Calculated properties

NbVN2 (space group P4/mmm) by DFT-PBEsol => calculated density 7.418 g cm⁻³, avg. NN distance rNN 2.119 Å, lattice parameter a 3.013 Å, cell length c 4.238 Å, average distance from the Nb site to its 6 nearest neighbors 2.127 Å
PbVO2Se (space group P4/mmm) by DFT-PBEsol => calculated density 7.954 g cm⁻³, avg. NN distance rNN 2.230 Å, lattice parameter a 3.909 Å, cell length c 5.044 Å, average distance from the V site to its 4 nearest neighbors 1.954 Å